Calculated properties

| crystal | system | method | remark | total energy minus that of the bulk rutile (P42/mnm) phase [meV per cation] |
|---|---|---|---|---|
| 2-cation-layer unsupported (112) slab of anatase TiO$_{2}$ (space group I41/amd) | nothing adsorbed on either face | PBEsol on r2SCAN+rVV10 geometries | not checked against measurements; the film left that phase as it relaxed, and what it became depends on the search; these methods wrongly put other TiO2 phases below rutile | 514.9 |